DFT results

With GGA-PBEsol, we obtain for CoFe(010) in P21/m (film thickness 8.0 Å) a calculated bandgap of 0.00 eV. Measurements on bulk CoFe (phase not stated) find a band gap of 0 eV (metallic, no gap).